Relaxed structures from a DFT study of MoCl4 adsorbed on Mo(321) precovered with 7.2 CO per nm²

They can include metastable forms and reference structures, such as a clean host or a free molecule. Learned potentials proposed many of the starting structures, and made any amorphous part.

A slab (C8Cl4Mo67O8), relaxed in rev-vdW-DF2 with the first 30 atoms held:
87
Lattice="9.9571 0 0 -1.9914 11.1768 0 0 0 25" pbc="T T F"
Mo 0 0 6
Mo 7.966 1.863 6
Mo 5.974 3.726 6
Mo 3.983 5.588 6
Mo 1.991 7.451 6
Mo 0 9.314 6
Mo 2.987 0.532 6.841
Mo 0.996 2.395 6.841
Mo 8.961 4.258 6.841
Mo 6.97 6.121 6.841
Mo 4.978 7.983 6.841
Mo 2.987 9.846 6.841
Mo 5.974 1.065 7.683
Mo 3.983 2.927 7.683
Mo 1.991 4.79 7.683
Mo 0 6.653 7.683
Mo 7.966 8.516 7.683
Mo 5.974 10.379 7.683
Mo 8.961 1.597 8.525
Mo 6.97 3.46 8.525
Mo 4.978 5.322 8.525
Mo 2.987 7.185 8.525
Mo 0.996 9.048 8.525
Mo -0.996 10.911 8.525
Mo 3.983 0.266 9.366
Mo 1.991 2.129 9.366
Mo 0 3.992 9.366
Mo 7.966 5.854 9.366
Mo 5.974 7.717 9.366
Mo 3.983 9.58 9.366
Mo 6.978 0.811 10.223
Mo 5.004 2.661 10.211
Mo 2.997 4.513 10.21
Mo 0.998 6.392 10.193
Mo -1.005 8.243 10.196
Mo 6.949 10.122 10.162
Mo 7.999 3.193 11.038
Mo 6.029 5.07 11.046
Mo 0.028 1.312 11.058
Mo 4.022 6.9 11.069
Mo 2.024 8.771 11.059
Mo 0.023 10.631 11.059
Mo 4.973 0.013 11.883
Mo 2.966 1.812 11.911
Mo 1.026 3.705 11.906
Mo -0.944 5.579 11.93
Mo 6.979 7.464 11.876
Mo 4.981 9.325 11.86
Mo 7.898 9.847 12.635
Mo 7.982 0.495 12.69
Mo 4.08 4.129 12.676
Mo 2.073 6.059 12.721
Mo 6.038 2.356 12.75
Mo -0.001 7.945 12.767
Mo 9.057 2.913 13.536
Mo 7.061 4.755 13.493
Mo 2.904 8.519 13.516
Mo 0.906 10.361 13.521
Mo 4.926 6.55 13.561
Mo 0.964 0.989 13.672
Mo 2.054 3.615 14.319
C -0.98 9.271 14.325
Mo 3.844 1.604 14.379
C 3.385 5.377 14.421
C 1.328 7.369 14.391
Mo 5.704 9.077 14.434
Mo 3.728 10.903 14.376
Mo -0.033 5.576 14.499
Mo 7.883 7.451 14.491
O -0.526 10.3 15.082
Mo 7.808 3.493 15.557
O 3.016 4.986 15.588
O 0.998 7.02 15.588
Cl 9.474 1.616 15.711
C 4.589 7.992 15.729
Cl 6.414 5.565 15.76
Cl 5.91 1.968 15.869
C 2.485 10.336 15.885
C 2.789 1.993 16.06
C 5.559 10.269 16.056
C 7.705 8.338 16.3
O 4.015 7.565 16.653
Cl -0.524 4.758 16.767
O 1.914 9.998 16.841
O 2.315 2.119 17.12
O 5.587 10.731 17.127
O 7.798 8.733 17.383

A slab (C8Cl4Mo67O8), relaxed in rev-vdW-DF2 with the first 30 atoms held:
87
Lattice="9.9571 0 0 -1.9914 11.1768 0 0 0 25" pbc="T T F"
Mo 0 0 6
Mo 7.966 1.863 6
Mo 5.974 3.726 6
Mo 3.983 5.588 6
Mo 1.991 7.451 6
Mo 0 9.314 6
Mo 2.987 0.532 6.841
Mo 0.996 2.395 6.841
Mo 8.961 4.258 6.841
Mo 6.97 6.121 6.841
Mo 4.978 7.983 6.841
Mo 2.987 9.846 6.841
Mo 5.974 1.065 7.683
Mo 3.983 2.927 7.683
Mo 1.991 4.79 7.683
Mo 0 6.653 7.683
Mo 7.966 8.516 7.683
Mo 5.974 10.379 7.683
Mo 8.961 1.597 8.525
Mo 6.97 3.46 8.525
Mo 4.978 5.322 8.525
Mo 2.987 7.185 8.525
Mo 0.996 9.048 8.525
Mo -0.996 10.911 8.525
Mo 3.983 0.266 9.366
Mo 1.991 2.129 9.366
Mo 0 3.992 9.366
Mo 7.966 5.854 9.366
Mo 5.974 7.717 9.366
Mo 3.983 9.58 9.366
Mo 6.978 0.809 10.223
Mo 4.997 2.657 10.211
Mo 2.996 4.508 10.211
Mo 0.998 6.393 10.191
Mo -1.002 8.243 10.193
Mo 6.949 10.127 10.163
Mo 8 3.19 11.041
Mo 6.027 5.07 11.044
Mo 0.031 1.318 11.065
Mo 4.018 6.893 11.068
Mo 2.032 8.777 11.051
Mo 0.029 10.633 11.062
Mo 4.995 9.302 11.85
Mo 4.983 0.024 11.901
Mo 1.031 3.709 11.906
Mo -0.94 5.575 11.928
Mo 6.975 7.46 11.869
Mo 2.97 1.8 11.953
Mo 7.905 9.85 12.62
Mo 7.964 0.488 12.705
Mo 6.022 2.387 12.739
Mo 4.077 4.125 12.691
Mo 2.073 6.077 12.717
Mo 0 7.943 12.746
Mo 9.066 2.919 13.541
Mo 7.06 4.755 13.498
Mo 2.925 8.555 13.492
Mo 0.962 1.004 13.65
Mo 4.939 6.53 13.57
Mo 0.911 10.335 13.557
Mo 2.047 3.623 14.317
C -1.01 9.251 14.316
Mo 3.899 10.953 14.267
C 3.367 5.388 14.412
C 1.339 7.411 14.383
Mo 3.882 1.574 14.528
Mo -0.022 5.6 14.496
Mo 7.878 7.439 14.473
Mo 5.695 9.051 14.455
O -0.58 10.29 15.064
Mo 7.837 3.53 15.568
O 2.984 5.015 15.582
O 0.997 7.058 15.574
Cl 9.546 1.681 15.739
C 4.483 8.038 15.714
C 1.946 11.079 15.713
Cl 6.388 5.577 15.758
Cl 6.006 1.982 15.939
C 5.585 10.257 16.061
C 2.876 2.206 16.164
C 7.681 8.32 16.283
O 3.858 7.643 16.621
O 1.924 10.39 16.669
Cl -0.519 4.823 16.774
O 5.589 10.741 17.122
O 2.412 2.424 17.21
O 7.781 8.699 17.372

A slab (C8Cl4Mo67O8), relaxed in rev-vdW-DF2 with the first 30 atoms held:
87
Lattice="9.9571 0 0 -1.9914 11.1768 0 0 0 25" pbc="T T F"
Mo 0 0 6
Mo 7.966 1.863 6
Mo 5.974 3.726 6
Mo 3.983 5.588 6
Mo 1.991 7.451 6
Mo 0 9.314 6
Mo 2.987 0.532 6.841
Mo 0.996 2.395 6.841
Mo 8.961 4.258 6.841
Mo 6.97 6.121 6.841
Mo 4.978 7.983 6.841
Mo 2.987 9.846 6.841
Mo 5.974 1.065 7.683
Mo 3.983 2.927 7.683
Mo 1.991 4.79 7.683
Mo 0 6.653 7.683
Mo 7.966 8.516 7.683
Mo 5.974 10.379 7.683
Mo 8.961 1.597 8.525
Mo 6.97 3.46 8.525
Mo 4.978 5.322 8.525
Mo 2.987 7.185 8.525
Mo 0.996 9.048 8.525
Mo -0.996 10.911 8.525
Mo 3.983 0.266 9.366
Mo 1.991 2.129 9.366
Mo 0 3.992 9.366
Mo 7.966 5.854 9.366
Mo 5.974 7.717 9.366
Mo 3.983 9.58 9.366
Mo 6.982 0.772 10.186
Mo 4.987 2.654 10.191
Mo 2.981 4.53 10.211
Mo 0.985 6.391 10.2
Mo -0.979 8.243 10.202
Mo 6.984 10.097 10.196
Mo 0.037 1.322 11.011
Mo 8.005 3.2 11.049
Mo 3.968 6.908 11.028
Mo 5.993 5.047 11.078
Mo 2.014 8.784 11.081
Mo 0.034 10.644 11.07
Mo -0.985 5.594 11.846
Mo 3.018 1.843 11.893
Mo 1.053 3.734 11.911
Mo 6.968 7.419 11.888
Mo 3.023 11.152 11.889
Mo 4.974 9.263 11.974
Mo 8.09 0.47 12.651
Mo 6.022 2.307 12.671
Mo 4.026 4.177 12.723
Mo 2.016 6.163 12.747
Mo 0.019 7.941 12.745
Mo 8.012 9.728 12.669
Mo 8.93 2.933 13.495
Mo 1.018 1.097 13.6
Mo 6.863 4.736 13.606
Mo 4.914 6.692 13.612
Mo 2.904 8.585 13.618
Mo 0.973 10.33 13.634
Mo 7.812 7.151 14.286
Mo 3.983 1.614 14.35
C 7.473 1.786 14.389
C 5.155 3.373 14.447
Mo -0.221 5.333 14.395
C 3.341 5.468 14.393
C 7.572 10.945 14.414
Mo 4.079 11.042 14.372
Mo 1.94 3.817 14.493
Mo 6.02 9.293 14.555
O 5.835 4.011 15.326
C 5.79 7.178 15.281
C 1.144 1.929 15.382
O 7.035 1.4 15.507
O 3.034 5.103 15.612
O 7.2 10.668 15.596
C 8.847 4.117 15.777
Cl 0.009 9.948 15.888
C -0.328 6.495 16.05
Cl 2.485 7.936 15.987
Mo 2.333 10.314 16.013
O 6.642 7.609 16.12
O 1.259 2.6 16.379
O 8.404 3.649 16.744
Cl 4.651 10.048 16.728
Cl 4.1 1.4 16.834
O -0.377 6.994 17.1

A slab (C8Cl4Mo67O8), relaxed in rev-vdW-DF2 with the first 30 atoms held:
87
Lattice="9.9571 0 0 -1.9914 11.1768 0 0 0 25" pbc="T T F"
Mo 0 0 6
Mo 7.966 1.863 6
Mo 5.974 3.726 6
Mo 3.983 5.588 6
Mo 1.991 7.451 6
Mo 0 9.314 6
Mo 2.987 0.532 6.841
Mo 0.996 2.395 6.841
Mo 8.961 4.258 6.841
Mo 6.97 6.121 6.841
Mo 4.978 7.983 6.841
Mo 2.987 9.846 6.841
Mo 5.974 1.065 7.683
Mo 3.983 2.927 7.683
Mo 1.991 4.79 7.683
Mo 0 6.653 7.683
Mo 7.966 8.516 7.683
Mo 5.974 10.379 7.683
Mo 8.961 1.597 8.525
Mo 6.97 3.46 8.525
Mo 4.978 5.322 8.525
Mo 2.987 7.185 8.525
Mo 0.996 9.048 8.525
Mo -0.996 10.911 8.525
Mo 3.983 0.266 9.366
Mo 1.991 2.129 9.366
Mo 0 3.992 9.366
Mo 7.966 5.854 9.366
Mo 5.974 7.717 9.366
Mo 3.983 9.58 9.366
Mo 6.979 0.809 10.223
Mo 4.997 2.657 10.211
Mo 2.996 4.508 10.21
Mo 0.998 6.393 10.191
Mo -1.002 8.243 10.192
Mo 6.949 10.127 10.162
Mo 8 3.19 11.041
Mo 6.027 5.071 11.044
Mo 0.03 1.318 11.065
Mo 4.018 6.894 11.068
Mo 2.031 8.777 11.052
Mo 0.029 10.633 11.061
Mo 4.983 0.024 11.901
Mo 1.031 3.71 11.906
Mo -0.94 5.575 11.928
Mo 6.975 7.461 11.869
Mo 4.995 9.302 11.851
Mo 2.97 1.801 11.953
Mo 7.905 9.85 12.62
Mo 7.963 0.488 12.705
Mo 6.022 2.385 12.738
Mo 4.077 4.125 12.69
Mo 2.074 6.077 12.716
Mo 0 7.943 12.747
Mo 9.066 2.919 13.542
Mo 7.06 4.756 13.497
Mo 2.926 8.555 13.492
Mo 0.962 1.005 13.649
Mo 4.94 6.53 13.57
Mo 0.911 10.337 13.556
Mo 2.046 3.624 14.316
C -1.011 9.252 14.315
Mo 3.899 10.95 14.267
C 3.368 5.388 14.412
C 1.336 7.407 14.379
Mo 3.882 1.574 14.528
Mo -0.022 5.599 14.496
Mo 7.878 7.438 14.473
Mo 5.696 9.049 14.457
O -0.582 10.29 15.063
Mo 7.837 3.53 15.567
O 2.986 5.016 15.582
O 0.998 7.056 15.574
Cl 9.547 1.684 15.739
C 4.482 8.04 15.716
C 1.945 11.078 15.712
Cl 6.385 5.576 15.757
Cl 6.007 1.982 15.939
C 5.588 10.26 16.059
C 2.876 2.208 16.163
C 7.684 8.319 16.284
O 3.855 7.644 16.621
O 1.921 10.389 16.668
Cl -0.522 4.826 16.774
O 5.595 10.746 17.119
O 2.41 2.428 17.206
O 7.785 8.7 17.373

A slab (C8Cl4Mo67O8), relaxed in rev-vdW-DF2 with the first 30 atoms held:
87
Lattice="9.9571 0 0 -1.9914 11.1768 0 0 0 25" pbc="T T F"
Mo 0 0 6
Mo 7.966 1.863 6
Mo 5.974 3.726 6
Mo 3.983 5.588 6
Mo 1.991 7.451 6
Mo 0 9.314 6
Mo 2.987 0.532 6.841
Mo 0.996 2.395 6.841
Mo 8.961 4.258 6.841
Mo 6.97 6.121 6.841
Mo 4.978 7.983 6.841
Mo 2.987 9.846 6.841
Mo 5.974 1.065 7.683
Mo 3.983 2.927 7.683
Mo 1.991 4.79 7.683
Mo 0 6.653 7.683
Mo 7.966 8.516 7.683
Mo 5.974 10.379 7.683
Mo 8.961 1.597 8.525
Mo 6.97 3.46 8.525
Mo 4.978 5.322 8.525
Mo 2.987 7.185 8.525
Mo 0.996 9.048 8.525
Mo -0.996 10.911 8.525
Mo 3.983 0.266 9.366
Mo 1.991 2.129 9.366
Mo 0 3.992 9.366
Mo 7.966 5.854 9.366
Mo 5.974 7.717 9.366
Mo 3.983 9.58 9.366
Mo 6.971 0.805 10.179
Mo 4.973 2.652 10.192
Mo 2.977 4.537 10.192
Mo 0.993 6.381 10.177
Mo -0.986 8.23 10.207
Mo 6.978 10.098 10.211
Mo 8 3.177 11.03
Mo 0.038 10.651 11.042
Mo 0.041 1.316 11.078
Mo 6.014 5.053 11.062
Mo 4.019 6.9 11.08
Mo 1.998 8.78 11.05
Mo 2.998 1.865 11.896
Mo 1.012 3.686 11.868
Mo -0.957 5.584 11.926
Mo 6.975 7.431 11.934
Mo 5 9.306 11.875
Mo 3.023 11.159 11.918
Mo 8.027 0.446 12.697
Mo 6.044 2.343 12.703
Mo 4.022 4.217 12.666
Mo 1.978 6.099 12.732
Mo 0.043 7.971 12.728
Mo 8.065 9.72 12.685
Mo 3.058 8.608 13.543
Mo 0.985 0.944 13.63
Mo 6.877 4.785 13.562
Mo 4.888 6.593 13.623
Mo 1.007 10.34 13.565
Mo 8.966 2.91 13.655
Mo 3.97 1.79 14.295
Mo -0.087 5.352 14.281
C 3.134 5.437 14.348
Mo 5.915 9.205 14.302
C 7.356 1.696 14.409
Mo 1.908 3.591 14.423
C 7.257 10.966 14.38
Mo 5.829 0.037 14.519
C 5.361 3.677 14.472
Mo 7.838 7.168 14.529
O 6.972 1.37 15.591
O 4.908 3.219 15.563
C 9.054 3.327 15.639
O 2.887 5.064 15.567
Mo 1.777 9.051 15.574
O 6.859 10.656 15.558
C 7.056 5.724 15.767
Cl 4.121 7.805 15.753
Cl -0.09 10.631 15.836
Cl 0.171 7.173 16.028
C 1.848 2.548 16.171
C 7.298 8.116 16.236
O 8.973 3.424 16.797
O 6.669 5.244 16.764
Cl 3.09 10.629 16.809
O 1.859 2.169 17.265
O 7.084 8.432 17.331

A slab (C8Mo66O8), relaxed in rev-vdW-DF2 with the first 30 atoms held:
82
Lattice="9.9571 0 0 -1.9914 11.1768 0 0 0 25" pbc="T T F"
Mo 0 0 6
Mo 7.966 1.863 6
Mo 5.974 3.726 6
Mo 3.983 5.588 6
Mo 1.991 7.451 6
Mo 0 9.314 6
Mo 2.987 0.532 6.841
Mo 0.996 2.395 6.841
Mo 8.961 4.258 6.841
Mo 6.97 6.121 6.841
Mo 4.978 7.983 6.841
Mo 2.987 9.846 6.841
Mo 5.974 1.065 7.683
Mo 3.983 2.927 7.683
Mo 1.991 4.79 7.683
Mo 0 6.653 7.683
Mo 7.966 8.516 7.683
Mo 5.974 10.379 7.683
Mo 8.961 1.597 8.525
Mo 6.97 3.46 8.525
Mo 4.978 5.322 8.525
Mo 2.987 7.185 8.525
Mo 0.996 9.048 8.525
Mo -0.996 10.911 8.525
Mo 3.983 0.266 9.366
Mo 1.991 2.129 9.366
Mo 0 3.992 9.366
Mo 7.966 5.854 9.366
Mo 5.974 7.717 9.366
Mo 3.983 9.58 9.366
Mo 6.983 0.781 10.186
Mo 4.99 2.667 10.197
Mo 2.977 4.531 10.208
Mo 0.987 6.383 10.192
Mo -0.979 8.249 10.214
Mo 6.992 10.101 10.204
Mo 0.037 1.317 11.023
Mo 3.987 6.895 11.013
Mo 8.016 3.202 11.073
Mo 6.009 5.049 11.074
Mo 2.031 8.762 11.062
Mo 0.04 10.649 11.097
Mo 3.024 1.873 11.89
Mo 1.05 3.727 11.932
Mo -0.975 5.593 11.851
Mo 6.992 7.415 11.895
Mo 4.98 9.259 11.914
Mo 3.007 11.153 11.9
Mo 8.008 0.478 12.668
Mo 6.02 2.336 12.665
Mo 4.022 4.244 12.746
Mo 1.996 6.157 12.737
Mo 7.972 9.758 12.741
Mo 0.021 7.958 12.753
Mo 8.895 2.861 13.547
Mo 2.975 8.592 13.524
Mo 1.056 10.302 13.483
Mo 6.883 4.752 13.633
Mo 4.925 6.705 13.628
Mo 1.046 1.032 13.677
Mo 3.965 1.704 14.24
Mo 7.831 7.142 14.303
Mo 4.067 11.005 14.309
C 5.211 3.426 14.433
Mo -0.182 5.324 14.372
Mo 2.014 3.786 14.471
C 3.271 5.682 14.454
Mo 6.02 9.306 14.505
C 7.533 1.725 14.56
C 7.676 10.9 14.594
C 1.927 1.662 15.289
O 5.879 4.039 15.35
C 5.791 7.225 15.287
O 6.947 1.295 15.589
O 2.964 5.226 15.622
C 0.032 6.825 15.715
O 7.14 10.621 15.701
C -0.653 4.091 15.924
O 2.603 2.284 16.15
O 6.539 7.809 16.132
O 0.246 7.606 16.557
O 9.051 3.529 16.908
